Simulation summary

Q: What does r2SCAN meta-GGA give for monoclinic Hf5O2N5 [C2/m]?
A: The r2SCAN electron-phonon resistivity at 300 K in the lowest-resistivity direction is 22.82 μΩ·cm.

Q: What does r2SCAN meta-GGA give for rhombohedral Y2Zn17 [R-3m]?
A: The r2SCAN electron-phonon resistivity at 300 K in the lowest-resistivity direction is 15.53 μΩ·cm, the resistivity anisotropy ρ_max/ρ_min (r2SCAN) is 1.14, the phonon-limited resistivity at 77 K from the Ziman formula (r2SCAN) is 2.95 μΩ·cm, the phonon-limited temperature coefficient of resistivity α (r2SCAN, 300 K) is 0.354 % per K, the Drude scattering time τ at 300 K is 14.6 fs and the unscreened plasma frequency ωp from the r²SCAN functional is 4.46 eV.

Q: What does r2SCAN meta-GGA give for Heusler ScPd2Sn?
A: The r2SCAN electron-phonon resistivity at 300 K in the lowest-resistivity direction is 47.46 μΩ·cm, the resistivity anisotropy ρ_max/ρ_min (r2SCAN) is 1.00, the phonon-limited resistivity at 77 K from the Ziman formula (r2SCAN) is 10.73 μΩ·cm, the phonon-limited temperature coefficient of resistivity α (r2SCAN, 300 K) is 0.340 % per K, the τ_Drude (300 K, r2SCAN) is 5.0 fs and the unscreened plasma frequency ωp from the r²SCAN functional is 4.53 eV.

Q: What does r2SCAN meta-GGA give for tetragonal CaBi2 [I41/amd]?
A: The r2SCAN electron-phonon resistivity at 300 K in the lowest-resistivity direction is 27.80 μΩ·cm, the resistivity anisotropy ρ_max/ρ_min (r2SCAN) is 10.97, the phonon-limited resistivity at 77 K from the Ziman formula (r2SCAN) is 9.19 μΩ·cm, the phonon-limited temperature coefficient of resistivity α (r2SCAN, 300 K) is 0.339 % per K, the τ_Drude (300 K, r2SCAN) is 6.5 fs and the unscreened plasma frequency ωp from the r²SCAN functional is 4.34 eV.